gaseous BF3⁺, doublet, cation of: boron trifluoride | ωB97X-D3(BJ) | ZPVE: 0.283 eV
gaseous Si(CF3)Cl2⁺, singlet, cation of: dichloro(trifluoromethyl)silicon | ωB97X-D3(BJ) | ZPVE: 0.505 eV | lowest harmonic wavenumber ν̃_min: 6 1/cm | harmonic wavenumber of the highest-frequency mode: 1247 1/cm
gaseous SnH2Et⁻, singlet, anion of: ethyldihydridotin | ωB97X-D3(BJ) | ZPVE: 2.054 eV
gaseous Ge(NH2)3, name: triamidogermanium | ωB97X-D3(BJ) | ZPVE: 2.110 eV
gaseous ScCl3(AsH3)⁻, doublet, anion of: (arsine)trichloroscandium | ωB97X-D3(BJ) | ZPVE: 0.742 eV | lowest harmonic wavenumber ν̃_min: 33 1/cm | harmonic wavenumber of the highest-frequency mode: 2275 1/cm
gaseous B(vinyl)2⁺, singlet, cation of: divinylboron | ωB97X-D3(BJ) | ZPVE: 2.417 eV
gaseous In(NMe3)⁺, singlet, cation of: (trimethylamine)indium | ωB97X-D3(BJ) | ZPVE: 3.340 eV
gaseous TiH2Cl2⁻, doublet, anion of: dichlorodihydridotitanium | ωB97X-D3(BJ) | ZPVE: 0.337 eV | lowest harmonic wavenumber ν̃_min: 91 1/cm | harmonic wavenumber of the highest-frequency mode: 1601 1/cm
gaseous AsCl2(OtBu)⁺, doublet, cation of: (tert-butoxy)dichloroarsine | ωB97X-D3(BJ) (remark: the ion is at best metastable) | ZPVE: 3.524 eV
gaseous GeF3(NH2), name: aminotrifluorogermane | ωB97X-D3(BJ) | ZPVE: 0.903 eV | lowest harmonic wavenumber ν̃_min: 80 1/cm | harmonic wavenumber of the highest-frequency mode: 3690 1/cm
gaseous tBuSH⁺, doublet, cation of: tert-butanethiol | ωB97X-D3(BJ) | ZPVE: 3.550 eV
gaseous HfCl4(AsH3)⁻, doublet, anion of: (arsine)tetrachlorohafnium | ωB97X-D3(BJ) | ZPVE: 0.776 eV
gaseous LaCl3(C2H4), name: trichloro(ethylene)lanthanum | ωB97X-D3(BJ) | ZPVE: 1.514 eV
gaseous BiPh2⁻, singlet, anion of: diphenylbismuth | ωB97X-D3(BJ) | ZPVE: 4.897 eV
gaseous OsI4⁺, doublet, cation of: osmium tetraiodide | ωB97X-D3(BJ) (remark: the ion may have a lower form) | ZPVE: 0.079 eV | lowest harmonic wavenumber ν̃_min: 44 1/cm | harmonic wavenumber of the highest-frequency mode: 280 1/cm
gaseous Ge(CH2tBu)Cl3⁺, doublet, cation of: trichloro(neopentyl)germane | ωB97X-D3(BJ) (remark: the ion is at best metastable) | ZPVE: 4.175 eV